First-principles data

crystal & space group & system & theory & remark & result & lab value \\
\hline
Ga$_{4}$YLi & P$\bar{6}$m2, hexagonal & point defect Hf$_{\mathrm{Y}}$, 25% Hf-doped & DFT (PBE) & doubtful & near-Fermi-level density of states (DOS, window half-width ≈ 0.4 eV) 0.228 states/eV per atom & - \\
Ga$_{5}$P$_{2}$As$_{2}$Sb & Cm, monoclinic & (010) surface, 6.0 Å thick film & DFT-LDA & doubtful: it includes the strain energy of another functional's geometry & surface energy σ 0.84 J/m2 & - \\
BN & F$\bar{4}$3m, cubic & (110) surface, 6.4 Å thick film & DFT (PBE) & - & calculated electronic band gap 2.23 eV & bulk BN (zincblende, F-43m): band gap = 6.4 eV (300 K, indirect) \\
Al3B5N8 & Cm & Ge substituting for Al (site 1 of 3), 1 in 6 & SevenNet-0 (machine-learned potential) & - & substitution energy 2.66 eV & - \\